orthorhombic BaAg<sub>2</sub>Al<sub>5</sub> (Immm) was studied in r²SCAN, where its bulk modulus equals 71 GPa.